DFT results

Within HSE06 (our DFT code, unrelaxed, k points: 2), a-Ti₀.₅₀Si₀.₅₀/Si contact sample 1 with interstitial C in the film (site 3, neighbors: 1 Ti, 3 Si) is found to have a segregation energy with respect to a bulk site of -0.23 eV and a shift in the Schottky barrier for electrons of 0.087 eV.

the Ge jump across Si(II)-O-Si(IV) bridge no. 19 (bond angle 144°) in model A of the SiO₂/Si(001) interface was studied in HSE06 hybrid DFT, where its formation energy with the atom's chemical potential taken in crystalline Si equals 4.71 eV.

Within r²SCAN (VASP, on a learned potential's structure, cutoff ev: 450, mesh ang: 32, semicore: True), a (101̄1) GB in ruthenium decorated with C in void 1, in a supercell 2 times the size of the base cell is found to have an average segregation energy per defect of -0.59 eV.

Within HSE06 + SOC, the S-doped a-Ti₀.₅₀(Si,Ge)0.50/Si₀.₅Ge₀.₅ contact (wide sample 6, dopant on Si site 1 in plane 1, coordination: 1 Ge + 3 Si) is found to have a segregation energy with respect to a bulk site of -2.01 eV and a shift in the Schottky barrier for electrons of -0.311 eV.

Within HSE06 hybrid DFT, the O-Si(IV)-O hopping route for carbon at the Si(110)/SiO₂ boundary strained to +4.0% (structure A, around site #8, 129° and 153° Si-O-Si angles) is found to have an energy after the jump minus energy before of -1.69 eV and an E_mig of 2.29 eV.

Cu Σ3(110) twist GB with O_Cu (loose site) and S_Cu (tight site) was studied in PET-MAD (a learned potential), where its average segregation energy per defect equals -0.48 eV and its excess volume per unit area equals 1.34 angstrom.

Within CCSD(T) at the basis limit, the insertion of Al(NH2) into H3Si-NH2 is found to have a binding energy Eb of the complex of 24.31 kJ mol⁻¹, an insertion activation energy ΔE‡ of 46.68 kJ mol⁻¹ and an E(products) − E(reactants) of -137.63 kJ mol⁻¹.

Within r²SCAN (VASP, relaxed, k points: 4), substitutional Se on Si site 1 (1 Ge and 3 Si neighbors) in layer 4 of the a-Ti₀.₃₃(Si,Ge)0.67/Si₀.₅Ge₀.₅ interface (sample 4) is found to have a segregation energy with respect to a bulk site of -0.36 eV, a shift in the Schottky barrier for electrons of -0.443 eV and a dopant-induced volume change of 6.99 Å3.

Within r²SCAN (VASP, free layers: 2, k points: 12, layers: 4), O* on strained Co(0001) (ε = +2%) is found to have an adsorption energy of oxygen at a coverage of 1/4 ML of -2.84 eV, a differential O adsorption energy from 1/4 to 1/2 ML of -2.01 eV and an adsorption energy of oxygen on increasing the coverage from 1/2 to 1 ML of -1.17 eV.

substitutional Ga on Si site 2 (2 Ge and 2 Si neighbors) in layer 2 of the a-Ti₀.₅₀(Si,Ge)0.50/Si₀.₅Ge₀.₅ interface (sample 3) was studied in r²SCAN (VASP, relaxed, k points: 4), where its segregation energy with respect to a bulk site equals -0.4 eV, its shift in the Schottky barrier for electrons equals 0.200 eV and its dopant-induced volume change equals -3.32 Å3.

Within CCSD(T) at the basis limit, the insertion of Si(OH)2 into H3Si-SiH3 is found to have an insertion activation energy ΔE‡ of 120.06 kJ mol⁻¹, an E(products) − E(reactants) of -103.71 kJ mol⁻¹ and a singlet-triplet energy gap ΔEST of the attacker of 283.15 kJ mol⁻¹.

substitutional Sb on Si site 2 (2 Ge and 2 Si neighbors) in layer 3 of the a-Ti₀.₅₀(Si,Ge)0.50/Si₀.₅Ge₀.₅ interface (sample 12) was studied in r²SCAN (our DFT code, on VASP's structure), where its segregation energy with respect to a bulk site equals -0.83 eV and its shift in the Schottky barrier for electrons equals -0.850 eV.

Within r2SCAN meta-GGA, a Σ5 (310) grain boundary in iridium with sulfur replacing the host atom at the spacious site is found to have an average segregation energy per defect of -2.19 eV and an excess volume per unit area of 1.21 angstrom.

O₂ on Pd_ML/Au(111) (θO = 1/4 ML) was studied in HSE06 (our DFT code), where its Ea for O₂ dissociation equals 1.3 eV, its O₂ dissociative adsorption energy E_ads equals -1.11 eV and its WF before O₂ adsorption equals 5.73 eV.

Within r²SCAN (our DFT code, on a learned potential's structure, mesh ang: 28, transmission mesh ang: 130), the C-decorated Σ3(111) boundary in Cu (interstitial position 1, 2× supercell) is found to have a resistance-area product of 0.611 fΩ m².

P_Si at the a-Ti₀.₅₀Si₀.₅₀/Si contact (sample 7, plane 2, site 1, neighbours: 1 Ti, 4 Si) was studied in a tunnelling model on HSE06 + SOC, where its base-10 logarithm of the contact resistivity in Ω·cm² equals -9.23.